Simulation summary

Al (aluminum) in Fm3̄m, cubic, at 10 GPa | GGA-PBEsol | unit cell dimension a: 3.885 angstrom | theoretical density: 3.056 g cm⁻³ | nearest-neighbor distance averaged over all atoms: 2.747 angstrom | minimum first-shell coordination distance d_min of Al: 2.747 angstrom | longest Al bond length in the first coordination shell: 2.747 angstrom | relative change in volume ΔV/V0: -9.267 % [observed: Al (Fm-3m) at ambient pressure: a = 4.05 Å; Al (fcc, Fm-3m) at ambient pressure: density 2.7 g/cm³]